{"compound": "Ag2BiAsO6", "space_group": "C2", "system": "-1.2% uniaxial strain along [100]", "method": "PET-OMat-S (machine-learned potential)", "elastic strain energy [meV atom⁻¹]": 0.817, "axial stress under uniaxial loading (tensile positive) [GPa]": -1.466}
{"compound": "Hf3VP4", "space_group": "P3m1", "method": "PET-OMat-S (machine-learned potential)", "lowest optical phonon frequency at Γ (imaginary shown as negative) [cm-1]": 85.24}
{"compound": "CaSiP2O8", "space_group": "C2/m", "method": "MACE-MPA-0 (machine-learned potential)", "remark": "without LO-TO splitting", "highest optical phonon frequency at Γ [cm-1]": 1170}
{"compound": "Pb4CdS5", "space_group": "R-3m", "method": "PET-OMAD-S (machine-learned potential)", "remark": "without LO-TO splitting", "highest optical phonon frequency at Γ [cm-1]": 238}
{"compound": "GeSbTe3", "space_group": "R3m", "system": "uniaxially strained by -0.8% along [1-100]", "method": "r²SCAN+rVV10", "mean lateral strain ε_lat [%]": 0.263}
{"compound": "Ni5ZnAl2", "space_group": "Cmmm", "method": "HISS", "calculated band gap [eV]": 0.00}
{"compound": "In3Al4P4As3", "space_group": "R3m", "method": "r²SCAN+SOC", "remark": "doubtful: it includes the strain energy of another functional's geometry", "formation enthalpy [eV per atom]": -0.53}
{"compound": "RbHS (rubidium hydrosulfide)", "space_group": "R3m", "system": "using the CsHS cell parameters", "method": "hybrid DFT (HSE06)", "average distance from each atom to its closest neighbor [Å]": 1.972, "average of the 3 shortest interatomic distances from the Rb site [Å]": 3.234}